When LaNi2Si2 (I4/mmm) is calculated with HSE06, the softest optical mode frequency at q = 0 (negative if unstable) is 84.60 cm⁻¹.
When CaSe4SnSr2 (P2/m) is calculated with r2SCAN, the mass per unit volume is 4.649 g cm⁻³, the mean nearest-neighbor separation is 3.044 Å, the unit cell dimension a is 7.508 Å, the b is 4.343 Å, the c-axis length is 7.550 Å and the conventional unit cell angle β is 109.4 deg.
We ran HSE06 on BaBr3Cs (R-3c) and found that its maximum zone-centre vibrational frequency of the computational cell is 138.7 cm⁻¹.
We ran AM05 on ordered ZnS0.5Se0.5 (P3m1) (+1.5% uniaxial strain along [0001]) and found that its computed Eg is 1.56 eV.
When La3SbBiAs (C2/c) (at 2 GPa) is calculated with PET-MAD-S 1.6 (machine-learned potential), the softest optical mode frequency at q = 0 (negative if unstable) is 63.46 cm⁻¹.
When Ge6Ta2W (C222) is calculated with LDA, the E_f is -0.21 eV per atom.
We ran PBEsol on ordered PtCd0.5Zn0.5 (Pmmm) (on the lattice of Pt2AgZn) and found that its ρ(300 K) is 3.3 micro-ohm cm.
When CNbV (I-42d) is calculated with optB88-vdW, the density of states N(E) averaged over approximately EF ± 0.4 eV is 0.689 states/eV per atom.
When PdCd (Pmma) is calculated with rSCAN, the density of states N(E) averaged over approximately EF ± 0.4 eV is 0.307 states/eV per atom.
We ran LDA on ScCu2Ga (P4/mmm) and found that its computed Eg is 0.00 eV.
When Mg2Sn2GeO8 (C2) is calculated with SevenNet-l3i5 (machine-learned potential), the bulk modulus B0 is 122 GPa.
We ran r²SCAN+D3(BJ)-ATM on GeIn4O14Si3 (R-3m) and found that its hole conductivity effective mass (directional harmonic mean) is 3.028 m_0, its maximum zone-centre vibrational frequency of the computational cell is 866.3 cm⁻¹ and its mixing enthalpy with respect to Fd-3m In2Si2O7 and Fd-3m In2Ge2O7 is -1.908 meV/atom.
When N3TiWZr (P-6) is calculated with MACE-MPA-0 (machine-learned potential) (remark: without LO-TO splitting), the highest phonon wavenumber at q = 0 (without LO–TO splitting) is 525 cm⁻¹.
We ran WC on Zr2Fe2Al (Immm) and found that its density of states N(E) averaged over approximately EF ± 0.2 eV is 0.751 states/eV per atom.
We ran LDA on GaSc3 (I4/mmm) and found that its atomic volume is 19.4 Å3/atom.
When ordered Ba0.5Sr0.5Al2 (Imm2) is calculated with PBEsol, the ρ(300 K) is 29.4 micro-ohm cm.
When HfO4Si (P63mc) (on the lattice of TiSiO4) is calculated with r2SCAN, the mean nearest-neighbor separation is 1.613 Å and the mean distance between the hafnium site and the 4 closest atoms is 1.855 Å.
We ran AM05 on AgInSn2 (P4/mmm) (+6.75% shear strain between [100] and [001]) and found that its softest optical mode frequency at q = 0 (negative if unstable) is 33.90 cm⁻¹.
We ran HSE06+BSE on MgZnO2 (Pmmn) (at 12 GPa) and found that its refractive index at 589 nm including excitonic effects is 1.920.
We ran LDA on Fe2GaNi2 (R-3m) (remark: doubtful: it includes the strain energy of another functional's geometry) and found that its E_f is -0.12 eV per atom.
We ran MS2 on Na2CdS2 (P3m1) and found that its atomic volume is 22.1 Å3/atom.
When HfV3S3Se5 (Pm) is calculated with r²SCAN+D3(BJ), the mean distance between the vanadium site and the 6 closest atoms is 2.472 Å.
When Ba4F2O3 (C2/m) is calculated with HLE17, the computed Eg is 3.92 eV.
When AgCu2I4 (P-42m) is calculated with optPBE-vdW, the density of states N(E) averaged over approximately EF ± 0.2 eV is 0.782 states/eV per atom.